1. AsS2 [C2, #5]: r2SCAN+rVV10 d_NN(S–S) 2.05 Å, As–S nearest-neighbor distance 2.26 Å
2. AlCdSSb [R3m, #160]: r2SCAN+rVV10 Al–S nearest-neighbor distance 2.29 Å, Al–Sb nearest-neighbor distance 2.62 Å, Cd–S nearest-neighbor distance 2.62 Å